Task: estimate the DFT (PBEsol) result for TiMoSi in P-62m.
Answer: formation energy -0.6 eV per atom

Q: What does DFT (PBEsol) give for Ca₂Pd₆Si in No. 166?
A: The formation energy is -0.7 eV per atom.